Computed values

formula, space group, method, DOS at EF [per eV per atom]
Sr₃SbSe₄, I4/mmm, r2SCAN+rVV10, 0.11
Ba3SnN, Pm-3m, r2SCAN+rVV10, 1.14
TaIr₂, C2/m, DFT (r2SCAN), 0.61
La2Cu7Ga3, P2/m, DFT (r2SCAN), 0.43